First-principles data

* Pd4AgSn, film with its surfaces parallel to the (100) planes, about 8 Å thick (on the ordered crystal's own axes), with Au for the outermost Pd: PBEsol (remark: doubtful) density of states N(E) averaged over approximately EF ± 0.2 eV 0.345 states/eV per atom
* Zr2Nb2CN3 (R3m), (11-20) surface, 7.9 Å film: PBEsol density of states N(E) averaged over approximately EF ± 0.2 eV 0.460 states/eV per atom
* monoclinic MoReS3Te (Pm), two-dimensional crystal, 2 layers: HSE06+D3(BJ) (remark: doubtful: the cells may differ in a second way, such as a distortion that only some of them made, so their differences needn't come from the stated change) density of states N(E) averaged over approximately EF ± 0.2 eV 0.365 states/eV per atom
* (10-10)-oriented hexagonal CoNiAs surface (P-62m), 5.2 Å film: SG4 density of states N(E) averaged over approximately EF ± 0.2 eV 1.052 states/eV per atom
* UBN (Cmcm): r2SCAN+SOC density of states N(E) averaged over approximately EF ± 0.2 eV 1.503 states/eV per atom
* (100)-oriented tetragonal In2GaTe2Se surface (I4mm), 4.2 Å film: PBEsol density of states N(E) averaged over approximately EF ± 0.2 eV 0.444 states/eV per atom
* Ta3Mo (Immm), (010) surface, 6.9 Å film: PBEsol (remark: doubtful) density of states N(E) averaged over approximately EF ± 0.2 eV 1.181 states/eV per atom
* (100)-oriented orthorhombic TaPt5 surface (Cmmm), 9.8 Å film: PBEsol density of states N(E) averaged over approximately EF ± 0.2 eV 0.784 states/eV per atom
* (100)-oriented tetragonal SrAg2Zn2 surface (P4/nmm), 6.7 Å film: optB88-vdW density of states N(E) averaged over approximately EF ± 0.2 eV 0.439 states/eV per atom
* hexagonal Mn3Fe (P63/mmc): r2SCAN density of states N(E) averaged over approximately EF ± 0.2 eV 1.203 states/eV per atom
* (111)-oriented L12 Cu3Zn surface, 4.2 Å film: r2SCAN (remark: doubtful: the k-mesh, or the interpolation on it, may be too coarse) density of states N(E) averaged over approximately EF ± 0.2 eV 0.358 states/eV per atom
* (100)-oriented tetragonal LaTeSe2O surface (P4/nmm), 4.1 Å film: BEEF-vdW density of states N(E) averaged over approximately EF ± 0.2 eV 0.276 states/eV per atom